Computed values

nitrided SiO2 on the (0001) and (000-1) faces of 4H-SiC, added O atom (bonded to 1 C at 1.43 Å and 1 Si at 1.73 Å with an angle of 123°; 0.6 Å into the amorphous SiO2 from the interface at the C face (000-1) of 4H-SiC) at interstitial O (charge -2; 0.6 Å into the amorphous SiO2 from the interface at the C face (000-1) of 4H-SiC) in a stack by hybrid DFT (HSE06) (remark: one small model of the interface; a lower structure may be missing) => net charge on O from ground-state IAO population analysis -0.66 e
HfO2/SiO2 on Si(110), O atom (bonded to 1 Si at 1.60 Å and 1 Hf at 1.94 Å with an angle of 142°; 3.3 Å from the defect's centre; 1.3 Å into the amorphous SiO2 from the SiO2/HfO2 interface nearest the channel's lower face) at interstitial H (charge -1; 2.3 Å into the amorphous SiO2 from the SiO2/HfO2 interface nearest the channel's lower face) in a stack by hybrid DFT (HSE06) (remark: one small model of the interface; a bond of the stack has broken) => net charge on O from ground-state IAO population analysis -0.85 e
SiO2 on Si(111), O atom (bonded to 2 Si at 1.60 to 1.65 Å with an angle of 151°; 3.9 Å from the defect's centre; 0.9 Å into the amorphous SiO2 from the interface) at a Si dangling bond (backed by three Si, a centre of the Pb family) (charge 0; spin moment 1 μB; 0.8 Å into the Si from the interface) in a stack by hybrid DFT (HSE06) (remark: one small model of the interface) => net charge on O from ground-state IAO population analysis -0.90 e
a-Al2O3/a-SiO2 stack, O atom (bonded to 2 Si at 1.61 to 1.62 Å with an angle of 161°; 6.2 Å into the amorphous SiO2 from the interface) in a stack by hybrid DFT (HSE06) (remark: one small model of the interface) => net charge on O from ground-state IAO population analysis -0.93 e
amorphous Al2O3 on amorphous In3GaZn2O8, O atom (bonded to 1 Sn at 2.11 Å and 2 In at 2.15 to 2.22 Å; bonded to the added Sn; 6.7 Å into the amorphous In3GaZn2O8 from the interface) at Sn on In's site with added H (charge +2; 7.1 Å into the amorphous In3GaZn2O8 from the interface) in a stack by hybrid DFT (HSE06) (remark: one small model of the interface) => net charge on O from ground-state IAO population analysis -0.83 e
orthorhombic Hf0.5Zr0.5O2(100) film on an amorphous SiO2 substrate, O atom (bonded to 2 Si at 1.62 Å with an angle of 122°; 6.2 Å into the amorphous SiO2 from the interface) in a stack by hybrid DFT (HSE06) (remark: one small model of the interface; the alloy is an ordered stand-in) => net charge on O from ground-state IAO population analysis -0.92 e
model 2 of the amorphous SiO2/amorphous InGaZnO4 heterostructure, O atom (bonded to 1 H at 0.99 Å, 1 Zn at 1.94 Å and 2 In at 2.15 to 2.35 Å; bonded to the added H; 4.8 Å into the amorphous InGaZnO4 from the interface) at Mg on Ga's site with added H (charge 0; 4.3 Å into the amorphous InGaZnO4 from the interface) in a stack by hybrid DFT (HSE06) (remark: one small model of the interface) => net charge on O from ground-state IAO population analysis -0.83 e